Within DFT (r2SCAN), hexagonal Ba2SrAu6 (#191) is found to have a number of electrons in occupied 5p states per Ba atom of 6.0, an occupied Ba 5p band center relative to the Fermi level of -13.91 eV, a number of electrons in occupied 5d states per Au atom of 9.8 and an occupied Au 5d band center relative to the Fermi level of -4.42 eV.

Within r²SCAN+rVV10, monoclinic ordered Ba0.75Ca0.25I2 (#8) is found to have a number of electrons in occupied 5p states per Ba atom of 6.0, a centroid of the occupied Ba 5p PDOS (E_VBM = 0) of -12.22 eV, a number of electrons in occupied 5p states per I atom of 5.7 and a centroid of the occupied I 5p PDOS (E_VBM = 0) of -1.19 eV.

monoclinic AgMgSn2Se4 (#10) was studied in DFT (r2SCAN), where its number of electrons in occupied 4d states per Ag atom equals 9.8, its occupied Ag 4d band center relative to the Fermi level equals -4.06 eV, its number of electrons in occupied 5s states per Sn atom equals 1.8, its occupied Sn 5s band center relative to the Fermi level equals -6.26 eV, its number of electrons in occupied 5p states per Sn atom equals 1.7 and its number of electrons in occupied 4p states per Se atom equals 4.8.

Within DFT (r2SCAN), tetragonal Sc3AuO (#140) is found to have a number of electrons in occupied 3d states per Sc atom of 1.8, an occupied Sc 3d band center relative to the Fermi level of -2.21 eV, a number of electrons in occupied 5d states per Au atom of 9.5, an occupied Au 5d band center relative to the Fermi level of -5.16 eV, a number of electrons in occupied 2p states per O atom of 5.0 and an occupied O 2p band center relative to the Fermi level of -6.99 eV.

tetragonal PuSb (#123) was studied in r²SCAN+rVV10, where its number of electrons in occupied 6d states per Pu atom equals 2.3, its number of electrons in occupied 5f states per Pu atom equals 5.4, its occupied Pu 5f band center relative to the Fermi level equals -1.06 eV, its number of electrons in occupied 5s states per Sb atom equals 1.4, its occupied Sb 5s band center relative to the Fermi level equals -9.22 eV and its number of electrons in occupied 5p states per Sb atom equals 3.3.

ZnV2O(PO4)2 (Pnma) was studied in r²SCAN+U, where its number of electrons in occupied 2p states per O atom equals 5.0 and its centroid of the occupied O 2p PDOS (E_VBM = 0) equals -4.93 eV.

Sc4O4Se3 (Amm2) was studied in DFT (r2SCAN), where its number of electrons in occupied 3d states per Sc atom equals 1.3, its centroid of the occupied Sc 3d PDOS (E_VBM = 0) equals -4.70 eV, its number of electrons in occupied 2p states per O atom equals 4.9, its centroid of the occupied O 2p PDOS (E_VBM = 0) equals -4.94 eV, its number of electrons in occupied 4p states per Se atom equals 4.5 and its centroid of the occupied Se 4p PDOS (E_VBM = 0) equals -3.32 eV.

Ca8Mg2Au (C2/m) was studied in DFT (r2SCAN), where its number of electrons in occupied 5d states per Au atom equals 9.8 and its occupied Au 5d band center relative to the Fermi level equals -4.71 eV.

Mg4Rh2GeSi (P-6m2) was studied in DFT (r2SCAN), where its number of electrons in occupied 3p states per Si atom equals 3.5 and its occupied Si 3p band center relative to the Fermi level equals -3.27 eV.

monoclinic La6CoNi2 (#14) was studied in DFT (r2SCAN), where its number of electrons in occupied 3d states per Ni atom equals 8.8 and its occupied Ni 3d band center relative to the Fermi level equals -1.96 eV.

orthorhombic In2Mo3O12 was studied in DFT (r2SCAN), where its number of electrons in occupied 2p states per O atom equals 4.8 and its centroid of the occupied O 2p PDOS (E_VBM = 0) equals -1.65 eV.

Within DFT (r2SCAN), Ti2AlSn (P4/mmm) is found to have a number of electrons in occupied 3d states per Ti atom of 3.0, an occupied Ti 3d band center relative to the Fermi level of -1.50 eV, a number of electrons in occupied 3p states per Al atom of 2.4, an occupied Al 3p band center relative to the Fermi level of -3.55 eV, a number of electrons in occupied 5s states per Sn atom of 1.2 and an occupied Sn 5s band center relative to the Fermi level of -8.60 eV.

monoclinic Ba3CuSb2O9 (#12) was studied in r²SCAN+U, where its number of electrons in occupied 5p states per Ba atom equals 5.9, its centroid of the occupied Ba 5p PDOS (E_VBM = 0) equals -10.32 eV, its number of electrons in occupied 3d states per Cu atom equals 9.1, its centroid of the occupied Cu 3d PDOS (E_VBM = 0) equals -3.58 eV, its number of electrons in occupied 5s states per Sb atom equals 0.7 and its centroid of the occupied Sb 5s PDOS (E_VBM = 0) equals -8.19 eV.

Within r²SCAN+rVV10, triclinic C5H10N3O4P (#2) is found to have a number of electrons in occupied 2p states per C atom of 2.6, a centroid of the occupied C 2p PDOS (E_VBM = 0) of -5.08 eV, a number of electrons in occupied 1s states per H atom of 0.6, a centroid of the occupied H 1s PDOS (E_VBM = 0) of -6.32 eV, a number of electrons in occupied 3p states per P atom of 1.1 and a centroid of the occupied P 3p PDOS (E_VBM = 0) of -5.72 eV.

Within DFT (r2SCAN), Y6Mg23Rh (Fm-3m) is found to have a number of electrons in occupied 4d states per Y atom of 2.4, an occupied Y 4d band center relative to the Fermi level of -1.41 eV, a number of electrons in occupied 4d states per Rh atom of 8.4 and an occupied Rh 4d band center relative to the Fermi level of -2.91 eV.

tetragonal MgCoZn2 (#139) was studied in DFT (r2SCAN), where its number of electrons in occupied 3d states per Co atom equals 8.1, its occupied Co 3d band center relative to the Fermi level equals -1.91 eV, its number of electrons in occupied 3d states per Zn atom equals 10 and its occupied Zn 3d band center relative to the Fermi level equals -7.47 eV.